Computed values

With r2SCAN, we obtain for BaIn (Cmmm) a plasma frequency of 3.59 eV, a root mean square (RMS) electron velocity on the Fermi surface of 5.65 ×10⁵ m/s, a ρ_0λ product of 22.7 ×10⁻¹⁶ Ω m², a lowest Drude plasma frequency of 2.17 eV, a largest intraband plasma frequency of 4.61 eV and a figure of merit ρλ along the optimal transport axis of 14.7 ×10⁻¹⁶ Ω m².
With r²SCAN+rVV10, we obtain for ZrP2Se (Pm) a number of 4d electrons per zirconium atom in filled states of 2.9, a number of 3p electrons per phosphorus atom in filled states of 3.4, a number of 4p electrons per selenium atom in filled states of 4.5 and a barycentre of the filled part of the Se 4p band referenced to the Fermi energy of -3.11 eV.
Calculations on Mg3Pd3Ga intermetallic (R-3m) with r2SCAN yield a formation energy from the elements of -0.61 eV/atom.
Calculations on Ni4ZnGa intermetallic (C2/m) with r2SCAN yield an average volume per atom of 11.3 Å³/atom.
Calculations on praseodymium cobalt boride (Pr5Co2B6) (R-3m) with r2SCAN yield a plasma frequency of 1.88 eV, a root mean square (RMS) electron velocity on the Fermi surface of 2.84 ×10⁵ m/s, a ρ_0λ product of 44.4 ×10⁻¹⁶ Ω m², a lowest Drude plasma frequency of 0.95 eV, a largest intraband plasma frequency of 2.20 eV and a figure of merit ρλ along the optimal transport axis of 33.8 ×10⁻¹⁶ Ω m².
With r2SCAN, we obtain for SrAgCdF6 (C2) a d_NN(Ag–F) of 2.12 Å, a d_NN(Cd–F) of 2.16 Å and a d_NN(Sr–F) of 2.38 Å.
With r²SCAN+rVV10, we obtain for thallium lead telluride (Tl4PbTe3) (I4/mcm) an average volume of thallium atoms by Bader partitioning of 28.9 Å3, an average volume of lead atoms by Bader partitioning of 27.1 Å3 and an average volume of tellurium atoms by Bader partitioning of 38.6 Å3.
With r2SCAN, we obtain for YMgPt2 (P4/mmm) an ε_2 at 3 eV excluding the intraband (Drude) term of 5.2 and an ε_2 at 5 eV excluding the intraband (Drude) term of 7.6.
Calculations on cesium copper gold phosphide (Cs4CuAuP2) (C2/m) with r²SCAN+rVV10 yield a m_e*[100] of 0.30 m_e, an electron effective mass along c of 0.42 m_e and an electron effective mass along b of 0.51 m_e.
Calculations on Y3CuSn3 intermetallic (C2/m) with r2SCAN yield a formation energy from the elements of -0.74 eV/atom.
Calculations on AuAlS2 (Ibam) with r²SCAN+rVV10 shifted to the HSE06 gap yield a calculated onset–gap separation (E_onset − E_gap) of 0.44 eV, an energy at which direct absorption first reaches 10 per micrometre of 2.78 eV, a direct optical absorption coefficient α at λ = 589 nm of 0.00 per μm and a photovoltaic efficiency limit of a 0.5 μm film from direct optical transitions of 10.1 %.
Calculations on lithium thallium cobalt fluoride (LiTl2CoF6) (Immm) with r²SCAN+U yield a principal component of the electric field gradient at the cobalt site of 22.4 ×10²¹ V/m², an asymmetry parameter of the electric field gradient at Co of 0.11, an abs(C_Q) for Co of 227 MHz and a maximum cobalt nuclear quadrupole resonance (NQR) frequency of 48.6 MHz.
With r2SCAN, we obtain for FrP3O8 (P-3) a splitting of the top two valence bands of 0.00 eV.
With r2SCAN, we obtain for NbPd2 intermetallic (Immm) a DOS at E_F of 0.58 per eV per atom.
With r2SCAN, we obtain for Zr3Bi intermetallic (I-4) a d_NN(Zr–Bi) of 2.96 Å.
With r2SCAN, we obtain for AuHfN (Pmmn) a width of the energy range where the principal components of Re ε differ in sign of 0.34 eV and an average interband contribution to Im(ε) in the 800–2500 nm range of 20.